- cobaltic fluoride [Cmmm, No. 65]: r²SCAN+U ρ 3.51 g/cm3, energy relative to competing phases 29 meV atom⁻¹ [measured: CoF3 (hexagonal, R-3c): density 3.88 g/cm³]
- MnCu2GeO4 [Pmn2_1, No. 31], start: HSE06: spin-polarised G0W0 from HSE06 separation between the conduction band edge and the lowest unoccupied d level in G₀W₀ starting from HSE06 3.51 eV
- In2Sc2N3 [P-3m1, No. 164]: r²SCAN total magnetic moment per atom 0.00 μ_B/atom
- Y2GeTe4 [R-3m, No. 166]: r²SCAN+rVV10 heat of formation -1.13 eV/atom
- ScAlZrO5 [Pbam], no spin: r²SCAN+U heat of formation -3.65 eV/atom
- Mg4BAsSe4 [P3m1, No. 156]: r²SCAN+rVV10 average volume per atom 18.8 Å³ per atom
- ClF6 [Im-3m]: r²SCAN heat of formation -0.54 eV/atom
- RuCrSrBaO6 [P3m1, No. 156]: r²SCAN total magnetic moment per atom 0.00 μ_B/atom
- Ga5Si [Cmce, No. 64]: r²SCAN total magnetic moment per atom 0.00 μ_B/atom
- Pd2CoCa2Si [C2/m, No. 12], double counting: fixed, bands: pbesol, kelvin: 600: PBEsol+DMFT at 600 K with a fixed double counting share of the density of states projected onto magnetic ions at the poorer gap edge in dynamical mean-field theory (0 if there is no gap or a wide band sets it) 0.00 %
- Mn3CuO4 [C2/m, No. 12]: r²SCAN+U elastic shear modulus 41 GPa, elastic modulus 112 GPa
- (100)-oriented half-Heusler NiTiGe surface, without spin polarization: r²SCAN surface formation energy 2.37 J/m²